Computed values

Calculations on Co(CH<sub>3</sub>)Cl* → CoCl* + CH<sub>3</sub>* on Al/Co-terminated CoAl(110) with harmonic transition-state theory on r²SCAN+rVV10//rev-vdW-DF2 (remark: the same calculation in rev-vdW-DF2 missed its lab check on barriers; the energy of spin polarization is rev-vdW-DF2's; the program warned about an electronic state; may be too high, as its change with spin is borrowed; the slab's lower magnetic state isn't used) yield a log10 of the backward rate constant in s⁻¹ (300 °C, per site at unit coverages) of 6.4.

With harmonic transition-state theory on rev-vdW-DF2, we obtain for MoF<sub>3</sub>* → MoF<sub>2</sub>* + F* on the Si-terminated (10-11) surface of hexagonal MoSi<sub>2</sub> (remark: this method missed its lab check on barriers; the saddle has no imaginary mode on a rigid slab; the barrier may be too low, as DFT didn't follow the whole path; the barrier may be far too high, as the path may not begin at the reactant's lowest pose; the path may not begin at the reactant's pose) a log10 of the backward rate constant in s⁻¹ (300 °C, per site at unit coverages) of 2.6.

With harmonic transition-state theory on rev-vdW-DF2, we obtain for the elementary step CHCC* + * → CH* + C2* on Si-terminated TaSi<sub>2</sub>(10-12) (remark: this method missed its lab check on barriers) a log10 of the backward rate constant in s⁻¹ (300 °C, per site at unit coverages) of 4.0.

With harmonic transition-state theory on rev-vdW-DF2, we obtain for the surface reaction *HF → *F + *H on the Mo(110) surface already carrying 7.1 fluorine atoms per nm² (in-plane cell area 1.12 nm²) (remark: this method missed its lab check on clean surfaces' barriers; the layer rearranges into a higher form than its reference, and a lower one may exist) a log10 of the backward rate constant in s⁻¹ (300 °C, per site at unit coverages) of -0.6.